Calculated properties

compound	space group	system	theory	quadrupole coupling eQVzz/h of ²⁵Mg [MHz]	net spin on the atom (in its Voronoi cell) [electrons]
MgO	Fm3̄m	Ag substituting for Mg, charge 0, spin 1/2, about D4h symmetry, nucleus: Mg with 6 O at 1.99 to 2.12 Å, 4.25 Å from the atom with the most spin, mean of 4 alike	PBEsol on HSE06 geometries	-5.29	0.003